Q: What does DFT (PBEsol) give for Pu [#139]?
A: The unit cell dimension c is 4.927 Å and the calculated density is 21.16 g/cm^3.
In experiments on Pu (monoclinic, P21/m), the density is 19.86 g/cm³ (298 K).

Task: estimate the DFT (PBEsol) result for Na3NO3Se [#161] (remark: doubtful).
Answer: unit cell dimension c 11.62 Å